First-principles data

| Compound | Symmetry | Case | Functional | Remark | Result |
|---|---|---|---|---|---|
| Ba<sub>2</sub>UNiO<sub>6</sub> | No. 225 | - | PBEsol+U | doubtful | hole effective mass (harmonic mean over directions) 1.343 m₀ |
| C<sub>6</sub>H<sub>9</sub>N<sub>5</sub>Pd | No. 2 | pressurized to 8 GPa | TASK | doubtful | hole effective mass (harmonic mean over directions) 1.985 m₀ |
| C<sub>4</sub>H<sub>10</sub>Se | No. 4 | pressurized to 4 GPa | optB88-vdW | - | hole effective mass (harmonic mean over directions) 3.998 m₀ |
| C<sub>2</sub>H<sub>6</sub>O<sub>6</sub> | No. 14 | pressurized to 6 GPa | optPBE-vdW | doubtful | hole effective mass (harmonic mean over directions) 1.607 m₀ |
| lithium uranate | No. 139 | - | DFT (PBEsol) | - | hole effective mass (harmonic mean over directions) 3.460 m₀ |
| stibnite antimony trisulfide | - | -1.5% uniaxial deformation along [001] | r2SCAN+D3(BJ) | - | hole effective mass (harmonic mean over directions) 0.895 m₀; E<sub>strained</sub> − E<sub>unstrained</sub> 0.759 meV atom⁻¹; uniaxial stress σ (positive in tension) -0.622 GPa |
| rhombohedral Lu6MoO12 | R-3 | - | rMS-RPBEl | - | hole effective mass (harmonic mean over directions) 2.077 m₀ |
| MgPb<sub>4</sub>SSe<sub>4</sub> | No. 87 | biaxially strained by +1% in the (001) plane | SG4 | - | hole effective mass (harmonic mean over directions) 0.184 m₀; E<sub>strained</sub> − E<sub>unstrained</sub> 2.301 meV atom⁻¹; mean in-plane stress (negative in compression) 1.403 GPa |
| AuAlBrI3 | P1 | - | r2SCAN+D3(BJ) | doubtful: this method may have relaxed the cell to another structure than the given one | hole effective mass (harmonic mean over directions) 0.970 m₀ |
| KSbSeTe | No. 160 | - | LAK | doubtful | hole effective mass (harmonic mean over directions) 1.217 m₀ |
| rhombohedral RbK2Cu3P2 | R-3m | +1.5% axial strain in the [11-20] direction | DFT (PBEsol) | - | hole effective mass (harmonic mean over directions) 0.743 m₀; E<sub>strained</sub> − E<sub>unstrained</sub> 0.498 meV atom⁻¹; uniaxial stress σ (positive in tension) 0.458 GPa |
| Kr | P63/mmc | - | r2SCAN+D4 | - | hole effective mass (harmonic mean over directions) 2.237 m₀ |
| pyrite-type SiN<sub>2</sub> | - | - | DFT-LDA | doubtful | hole effective mass (harmonic mean over directions) 0.716 m₀ |
| SbB3N4 | Cm | on the lattice of AlB3N4 | rev-vdW-DF2 | - | hole effective mass (harmonic mean over directions) 0.994 m₀ |
| ZnSn<sub>2</sub>O<sub>5</sub> | No. 15 | with the lattice vectors of ZnGe<sub>2</sub>O<sub>5</sub> | r2SCAN meta-GGA | - | hole effective mass (harmonic mean over directions) 1.273 m₀ |
| Ag2HgGeS4 | I-42m | - | r2SCAN meta-GGA | - | hole effective mass (harmonic mean over directions) 0.266 m₀ |